First-principles data

formula	case	functional	remark	low-temperature edge of the ALD window for temperatures scanned from 50 to 400 °C [°C]
Rh-on-Rh(211) thermal ALD with the Rh(C2H4)2(acac) half-cycle followed by the H2 half-cycle	doses: 10 Pa for 2 s then 100 Pa for 10 s, with 5 s purges, acac: acetylacetonate	a mean-field microkinetic model on optB88-vdW//rev-vdW-DF2 (worse than guessing on published processes)	this model missed its lab check; every site acts as a step edge in the model; the model has no sink for the precursor's carbon, so any that stays limits growth; saturation is unsure, as dense layers rebuild the surface; the window has gaps	75
thermal atomic layer deposition of Ru on Ru(0001) from RuF5 and Si2H6, with RuF5 dosed first	doses: 10 Pa for 2 s then 100 Pa for 10 s, with 5 s purges	a mean-field microkinetic model on rev-vdW-DF2 (worse than guessing on published processes)	this model missed its lab check; some by-products' volatility is assumed; rests on which adsorbates are assumed to crowd each other; the film may be impure; by-products leave only because the model's crowding weakens their binding; near this end, the outcome rests on a by-product's vapour pressure, which is very unsure	100